| compound | system | functional | remark | result |
|---|---|---|---|---|
| amorphous Si3N4 surface with 4.3 NH2 nm⁻² and 4.3 NH nm⁻² | reaction [C6H5S]* + MoO2Cl2 → Cl* + [C6H5S]MoO2Cl at a full inhibitor layer of benzenethiol (bound by PhSH + NH2* → C6H5S* + NH3; 3.4 per nm²), lateral cell area 1.16 nm², under 10 Pa of gas | transition-state theory on HSE06-D3(BJ)//r2SCAN+rVV10 | not checked against measurements; its edge-sharing tetrahedra may be unusually reactive; one patch of a glass that a learned potential made; the slab has a lower form; with estimated vibrations | common logarithm of the forward reaction rate coefficient (per second, from the adsorbed state) at 400 °C -1.3 |
| a-Ta2O5 (4.7 OH/nm²) | reaction [C4H12NSi]* + Ru(tmm)(CO)3 → [C4H12NSi]Ru(tmm)(CO)2* + CO (Ru(tmm)(CO)3 = tricarbonyl(trimethylenemethane)ruthenium) at a full inhibitor layer of bis(dimethylamino)dimethylsilane (bound by SiMe2(NMe2)2 + H* → SiC4H12N* + C2H7N; 3.1 per nm²), less one molecule per cell,, lateral cell area 1.27 nm², under 10 Pa of gas | transition-state theory on ωB97M-V//r2SCAN+rVV10 | not checked against measurements; an unconfirmed saddle; one patch of a glass that a learned potential made; the slab has a lower form; with estimated vibrations | common logarithm of the forward reaction rate coefficient (per second, from the adsorbed state) at 250 °C -4.7 |
| clean Cu(110) surface | reaction [C4H9S]* + Hf(NMe2)4 → NMe2* + [C4H9S]Hf(NMe2)3 (Hf(NMe2)4 = tetrakis(dimethylamido)hafnium) at a full inhibitor layer of butanethiol (bound by BuSH → C4H9S* + ½ H2; 5.6 per nm²), less one molecule per cell,, lateral cell area 1.08 nm², under 10 Pa of gas | transition-state theory on rev-vdW-DF2//r2SCAN+rVV10 | not checked against measurements; a higher saddle may lie on the way; a surface atom is drawn up, over an unknown barrier; an inhibitor lifts off the surface, over an unknown barrier; from a constrained structure, not a true saddle; the true top may be higher; with estimated vibrations | common logarithm of the forward reaction rate coefficient (per second, from the adsorbed state) at 250 °C -13.3 |
| pristine TiN(100) | reaction [C6H6N]* + MoO2Br2 → Br* + [C6H6N]MoO2Br at a full inhibitor layer of aniline (bound by aniline → C6H6N* + ½ H2; 4.5 per nm²), lateral cell area 1.78 nm², under 10 Pa of gas | transition-state theory on optB88-vdW//r2SCAN+rVV10 | not checked against measurements; from a constrained structure, not a true saddle; its electronic state is in doubt; the top may be a constrained point on the way into the layer; with estimated vibrations | common logarithm of the forward reaction rate coefficient (per second, from the adsorbed state) at 400 °C -4.7 |
| bare Ru(0001) | reaction Ru(PhEt)(Et-chd) → Ru(PhEt)* + Et-chd* (Ru(PhEt)(Et-chd) = (1-ethyl-1,4-cyclohexadiene)(ethylbenzene)ruthenium) at a full inhibitor layer of aniline (bound by aniline → C6H6N* + ½ H2; 1.9 per nm²), 1.57 nm² cell, gas at 10 Pa | transition-state theory on rev-vdW-DF2//r2SCAN+rVV10 | not checked against measurements; an unconfirmed saddle; the inhibitors move aside, over an unknown barrier; with estimated vibrations | common logarithm of the forward reaction rate coefficient (per second, from the adsorbed state) at 250 °C -6.5 |
| a-Al2O3 (7.2 OH/nm²) | reaction Mo(CO)6 → Mo(CO)5* + CO at a full inhibitor layer of 1-octanethiol (bound by OctSH + OH* → C8H17S* + H2O; 4.5 per nm²), lateral cell area 1.11 nm², under 10 Pa of gas | transition-state theory on rev-vdW-DF2//r2SCAN+rVV10 | not checked against measurements; from a constrained structure, not a true saddle; one patch of a glass that a learned potential made; the slab has a lower form; with estimated vibrations | common logarithm of the forward reaction rate coefficient (per second, from the adsorbed state) at 250 °C -33.1 |
| a-TiO2 (4.1 OH/nm²) | reaction O-H* + MoO2Cl2 → O-MoO2Cl* + HCl at a full inhibitor layer of aniline (bound by aniline + OH* → C6H6N* + H2O; 2.7 per nm²), less one molecule per cell,, lateral cell area 1.46 nm², under 10 Pa of gas | transition-state theory on optB88-vdW//r2SCAN+rVV10 | not checked against measurements; one patch of a glass that a learned potential made; with estimated vibrations | common logarithm of the forward reaction rate coefficient (per second, from the adsorbed state) at 400 °C 6.3 |
| a-HfO2 (6.7 OH/nm²) | reaction [C2H5O]* + Ru(EtCp)2 → EtCp* + [C2H5O]Ru(EtCp) (Ru(EtCp)2 = bis(ethylcyclopentadienyl)ruthenium) at a full inhibitor layer of ethanol (bound by EtOH + OH* → C2H5O* + H2O; 5.9 per nm²), less one molecule per cell,, lateral cell area 1.19 nm², under 10 Pa of gas | transition-state theory on optB88-vdW//r2SCAN+rVV10 | not checked against measurements; from a constrained structure, not a true saddle; one patch of a glass that a learned potential made; with estimated vibrations | common logarithm of the forward reaction rate coefficient (per second, from the adsorbed state) at 250 °C -40.2 |
| bare C54 TiSi2(001) surface | reaction Hf(NMe2)4 → Hf(NMe2)3* + NMe2* (Hf(NMe2)4 = tetrakis(dimethylamido)hafnium) at a full inhibitor layer of aniline (bound by aniline → C6H6N* + H*; 4.5 per nm²), lateral cell area 1.57 nm², under 10 Pa of gas | transition-state theory on optB88-vdW//r2SCAN+rVV10 | not checked against measurements; from a constrained structure, not a true saddle; other bonds change too; the slab has a lower form; with estimated vibrations | common logarithm of the forward reaction rate coefficient (per second, from the adsorbed state) at 250 °C -37.7 |
| clean Mo(110) surface | reaction MoO2Cl2 → MoO2Cl* + Cl* at a full inhibitor layer of butylamine (bound by BuNH2 → C4H10N* + ½ H2; 5.9 per nm²), less one molecule per cell,, lateral cell area 1.54 nm², under 10 Pa of gas | transition-state theory on optB88-vdW//r2SCAN+rVV10 | not checked against measurements; from a constrained structure, not a true saddle; the adsorbed precursor is ionized, so this holds only at about one per cell; the inhibitors move aside, over an unknown barrier; the rate leaves out the wait in a deeper state, so may be far too fast; the top may be a constrained point on the way into the layer; with estimated vibrations | common logarithm of the forward reaction rate coefficient (per second, from the adsorbed state) at 400 °C 1.8 |
| Si0.5Ge0.5(100)-(2×1):Cl (1 Cl per dimer atom) | reaction SiH4 → SiH3* + H* (opening one of the surface's Si-Ge bonds), lateral cell area 1.22 nm², under 10 Pa of gas | transition-state theory on HSE06-D3(BJ)//r2SCAN+rVV10 | r2SCAN+rVV10 missed its lab check on sticking probabilities; one random arrangement of the alloy; with estimated vibrations | common logarithm of the forward reaction rate coefficient (per second, from the adsorbed state) at 250 °C -8.0 |
| bare W(110) | reaction Hf(NMe2)4 → Hf(NMe2)3* + NMe2* (Hf(NMe2)4 = tetrakis(dimethylamido)hafnium) at a full inhibitor layer of 1,3-dimethylimidazol-2-ylidene (bound by IMe → C5H7N2* + ½ H2; 3.4 per nm²), less one molecule per cell,, 1.48 nm² cell, gas at 10 Pa | transition-state theory on optB88-vdW//r2SCAN+rVV10 | not checked against measurements; with estimated vibrations | common logarithm of the forward reaction rate coefficient (per second, from the adsorbed state) at 250 °C -12.1 |
| amorphous SiO2 with 4.1 OH per nm² | reaction O-H* + HfCp2Me2 → O-Hf(C5H5)2Me* + CH4 (HfCp2Me2 = bis(cyclopentadienyl)dimethylhafnium) at a full inhibitor layer of acetic acid (bound by AcOH + OH* → C2H3O2* + H2O; 3.4 per nm²), 1.45 nm² cell, gas at 10 Pa | transition-state theory on optB88-vdW//r2SCAN+rVV10 | not checked against measurements; one patch of a glass that a learned potential made; the slab has a lower form; with estimated vibrations | common logarithm of the forward reaction rate coefficient (per second, from the adsorbed state) at 250 °C -3.1 |
| amorphous WO3 slab with a surface OH density of 4.1 per nm², modeling the native oxide on tungsten | reaction O-H* + MoO2Br2 → O-MoOBr2(OH)*, lateral cell area 1.46 nm², under 10 Pa of gas | transition-state theory on optB88-vdW//r2SCAN+rVV10 | r2SCAN+rVV10 missed its lab check on sticking probabilities; a lower path may exist; one patch of a glass that a learned potential made; with estimated vibrations | common logarithm of the forward reaction rate coefficient (per second, from the adsorbed state) at 250 °C 7.0 |
| model native oxide of Cu: Cu2O(100), bridging OH coverage 5.6 per nm² | reaction O-[C3H9Si]* + HfCl4 → O-HfCl3* + [C3H9Si]Cl at a full inhibitor layer of (dimethylamino)trimethylsilane (bound by SiMe3(NMe2) + H* → SiC3H9* + C2H7N; 2.8 per nm²), lateral cell area 1.43 nm², under 10 Pa of gas | transition-state theory on optB88-vdW//r2SCAN+rVV10 | not checked against measurements; with estimated vibrations | common logarithm of the forward reaction rate coefficient (per second, from the adsorbed state) at 250 °C -10.9 |
| hydroxylated monoclinic ZrO2(-111), with 4.5 bridging OH per nm² | reaction O-H* + MoO2Cl2 → O-MoO2Cl* + HCl at a full inhibitor layer of butanal (bound by butanal + H* → C4H9O*; 3.0 per nm²), 1.33 nm² cell, gas at 10 Pa | transition-state theory on HSE06-D3(BJ)//r2SCAN+rVV10 | not checked against measurements; a lower path may exist; from a constrained structure, not a true saddle; the top may be a constrained point on the way into the layer; with estimated vibrations | common logarithm of the forward reaction rate coefficient (per second, from the adsorbed state) at 400 °C 5.4 |